First-principles data

1. F6 Ti1 Tl2 [P3̄m1, trigonal], (011̄1) surface plane, outermost layer 2 F, subsurface F, from the bulk band edges: hybrid DFT (HSE06) CBM depth below vacuum 3.56 eV
2. Ba1 O17 Si5 Y4 [P2₁/m, monoclinic], aluminum atom occupying a silicon lattice site (AlSi), on the 2e position, fractional coordinates 0.06, 0.25, 0.78: r²SCAN with HSE06 band edges (remark: further charges may be stable) zero-phonon transition energy for electron capture by the q = 0 defect 5.26 eV, lattice relaxation energy for electron capture by the 0 charge state 1.35 eV, average phonon energy for electron capture in charge state 0 67 meV, lower bound on the electron–phonon coupling strength (Huang–Rhys S) for electron capture at defect charge 0 20.2, classical nonradiative multiphonon (NMP) barrier for electron capture in charge state 0 2.81 eV, luminescence band maximum for radiative capture of an electron by the defect with charge 0 3.90 eV
3. YF3 [P63/m], Ca on Y's site: r²SCAN with HSE06 band edges (remark: further charges may be stable) photoluminescence linewidth at 300 K for recombination of a conduction-band electron with the defect in charge state 0 1.03 eV
4. Mg4P6N12S [I-43m], (211) surface, ending in half a plane of N over N, from the bulk band edges: hybrid DFT (HSE06) CBM depth below vacuum 0.82 eV
5. Ag1 K1 O1 [I4/mmm, tetragonal]: r²SCAN with HSE06 band edges (remark: only lower bounds) p-type doping limit above the VBM 0.19 eV, n-type doping limit below the CBM 0.01 eV
6. keatite (SiO2) [P43212], neutral O vacancy, site 8b at 0.14 0.21 0.15, O-rich: DFT (r2SCAN) formation energy before relaxation 6.82 eV, total moment difference (final − initial) 0.0 Bohr magnetons
7. quartz-type germanium(IV) oxide, sulfur atom occupying an oxygen lattice site (SO): DD-RSH-CAM (remark: further charges may be stable) photoluminescence linewidth at 300 K for recombination of a conduction-band electron with the defect in charge state +1 0.68 eV
8. As1 Ga4 P3 [P4̄3m, cubic], phosphorus-on-gallium antisite (PGa): r²SCAN with HSE06 band edges trap level E_t − E_v (2+/1+) 0.87 eV, trap depth E_c − E_t (2+/1+) 1.07 eV, trap level E_t − E_v (1+/0) 1.19 eV, trap depth E_c − E_t (1+/0) 0.75 eV, trap level E_t − E_v (0/1-) 1.67 eV, trap depth E_c − E_t (0/1-) 0.27 eV
9. beta-tellurium(IV) oxide, (001) surface plane, outermost layer half a plane of Te, subsurface half a plane of O, half a plane of O, half a plane of Te and Te, from the bulk band edges: hybrid DFT (HSE06) CBM depth below vacuum 1.93 eV
10. Mg1 S1 Se1 Zn1 [P3m1, trigonal], selenium-on-sulfur antisite (SeS), at the allowed chemical potentials that minimize its formation energy: r²SCAN with HSE06 band edges (remark: Its formation energy is below zero at every Fermi level, so either the crystal takes up this defect in bulk, or a competing phase that would limit it isn't listed) ΔE_f(q = +2) with the Fermi energy at the VBM -0.07 eV, ΔE_f(q = +1) with the Fermi energy at the VBM -0.27 eV, ΔE_f(q = 0) with the Fermi energy at the VBM -0.26 eV
11. Mo2 Ni3 O11 Se1 [P1̄, triclinic], (001) surface plane, outermost layer O, subsurface 2 O, from the bulk band edges: hybrid DFT (HSE06) ionisation energy 7.90 eV
12. BeCdGe2As4 [I-4], (001) surface, ending in half a plane of As over CdGe, from the bulk band edges: hybrid DFT (HSE06) ionisation energy 5.24 eV
13. SrMo₀.₉W₀.₁O₄ [I4₁/a, tetragonal], substitutionally disordered alloy: hybrid DFT (HSE06) theoretical SOC-corrected band gap 5.26 eV, theoretical E_g bowing factor 0.64 eV
14. CaCe2Br6 [C2/m]: r²SCAN+rVV10 heat of formation -2.05 eV atom⁻¹
15. Ag3 Al2 La1 [P6/mmm, hexagonal], (0001) surface plane, outermost layer half a plane of Ag, subsurface LaAl₂: DFT (r2SCAN) scalar surface stress ½ Tr f (positive if tensile) -0.1 N/m
16. P4 Si1 Sn1 Zn2 [I4̄, tetragonal], aluminum atom occupying a zinc lattice site (AlZn), 2a (0, 0, 0): hybrid DFT (HSE06) trap level E_t − E_v (1+/0) 1.91 eV, trap depth E_c − E_t (1+/0) 0.04 eV